Simulation summary

Task: estimate the r²SCAN result for copper at the [1-10] tilt Σ3 (111) symmetric coincidence-site-lattice grain boundary in BCC Mo (0.69 nm² per solute atom) (remark: only its sign was checked against measurements).
Answer: Rice-Wang ΔW_sep per solute, most favorable free-surface site on either side of the fracture (< 0 embrittling) -0.28 eV and W_sep(segregated) − W_sep(clean), solute at the lowest-energy site on either fracture surface -0.07 J/m²